hafnium indium carbide (R3m) by r2SCAN => resistivity–mean free path product in the basal plane 16.13 10⁻¹⁶ Ω m², (ρλ)_c 178.2 10⁻¹⁶ Ω m², energy per atom referenced to the P63/mmc structure 28.68 meV per atom